Calculated properties

1. C14H8N2 in P21/c: r²SCAN + spin-orbit coupling valence-band spin-splitting energy 0.00 meV, linear spin-splitting coefficient for holes 0.00 eV Å, conduction-band spin splitting 0.00 meV, conduction band spin splitting parameter α_c 0.00 eV Å